r²SCAN+rVV10 predicts that CsRbCa₂Bi₂ (space group No. 99) has a rms displacement at 298 K (Bi, c) of 0.139 Å and a rms displacement at 298 K (Bi, perpendicular to c) of 0.127 Å.
r²SCAN+SOC gives electron transport in CaTi(SO₄)₃ (space group No. 161) (remark: The electrons are so heavy that they may hop rather than move in bands, which the calculation assumes) a highest power factor over relaxation time (300 K) of 6.5 ×10¹⁰ W/(m K² s), a highest power factor over relaxation time (600 K) of 5.2 ×10¹⁰ W/(m K² s) and a highest power factor over relaxation time (900 K) of 4.5 ×10¹⁰ W/(m K² s).